Calculated properties

At the RPBE level, CaPd3O4 (space group Pm-3n) shows a density of states within about 0.4 eV of the Fermi level of 0.191 states/eV per atom.